With DFT-PBEsol, we obtain for antifluorite Na2Te (pressurized to 4 GPa) a compression modulus of 36 GPa.
With DFT-PBEsol, we obtain for cubic Ag2 Al1 Y1 (Fm-3m) a compression modulus of 95 GPa.